First-principles data

We ran MACE-MPA-0 (machine-learned potential) on Hg₂MgS₃ (Immm) and found that its lowest optical phonon at the zone centre (negative if imaginary) is -31.71 cm⁻¹.

We ran HSE06 on Mn3N (P-6m2) and found that its lowest optical phonon at the zone centre (negative if imaginary) is 193.4 cm⁻¹.

We ran r2SCAN on F₂Mn₂OSr₂Te₂ (I4/mmm) (remark: doubtful) and found that its hole mass (harmonic mean over directions) is 0.942 m_e.

When AuLa₂LiO₂Te₂ (P4̄m2) is calculated with r2SCAN+D3(BJ), the computed band gap is 1.60 eV.